DFT results

According to r2SCAN+rVV10, TaN-terminated ε-TaN-type TaN (0001) with a Cd (0001) overlayer has an interfacial work of separation of 1.25 J m⁻², a work of adhesion W_ad (at most 2γ_metal) of 0.92 J m⁻², a contact angle θ of 0 deg and an equilibrium interfacial distance d_0 of 2.56 Å. According to r2SCAN+rVV10, a ThRh3 (111) (Pm-3m)/ZrS2 (0001) (P-3m1) stack (remark: this method failed a lab check: work of separation) has an interfacial work of separation of 1.59 J m⁻². According to r2SCAN+rVV10, R-3m PdCoO2(01-12) on C2/c Y2SiO5(10-1) (remark: this method failed a lab check: work of separation) has an interfacial work of separation of 1.35 J m⁻². According to r2SCAN+rVV10, a Mo3Si (100) (Pm-3n)/TbTe (100) (Fm-3m) stack has an interfacial work of separation of 1.84 J m⁻², a shortest film–substrate distance of 2.77 Å and a Φ(Mo3Si) − Φ(TbTe) of 0.78 eV.